Calculated properties

Q: What does rev-vdW-DF2 give for ordered Al₀.₅In₁.₅O₃ in R3 (biaxial ε_∥ = +1.6%, (0001) plane)?
A: The calculated VBM–CBM gap is 1.48 eV.

Task: estimate the PBE result for the niobium tungsten silicide NbWSi₄ in P2₁/m.
Answer: DOS near E_F (about ±0.4 eV) 0.254 states/eV per atom

Task: estimate the AM05 result for the strontium gallium aluminum arsenide SrGaAl₂As in P3m1.
Answer: calculated VBM–CBM gap 0.00 eV

Q: What does r²SCAN give for intermetallic MoFeAl₆ in C2/m?
A: The DOS near E_F (about ±0.2 eV) is 0.380 states/eV per atom.

Q: What does PBE+D3(BJ) give for In2SeS in P-3m1 (+0.5% biaxial strain in the (0001) plane)?
A: The V/N is 27.8 Å^3/atom.

Q: What does GFN1-xTB (tight binding) give for SnSi5 in C2/m (remark: without LO-TO splitting)?
A: The highest optical phonon frequency at Γ is 474 cm⁻¹.

Task: estimate the rev-vdW-DF2 result for ordered WSe₁.₅Te₀.₅ in P3m1.
Answer: D_calc 9.323 g/cc, mean NN distance 2.581 angstrom, unit-cell edge length a 3.359 angstrom, lattice parameter c 13.35 angstrom and ⟨d⟩ from the W site to its 6 NNs 2.596 angstrom

Task: estimate the PBEsol result for HgZn2S3 in P3m1 (-1% biaxial strain in the (0001) plane).
Answer: directionally averaged hole effective mass (harmonic mean) 0.284 m₀, strain energy 1.746 meV/atom and direction-averaged in-plane stress σ_ip (positive for tension) -1.202 GPa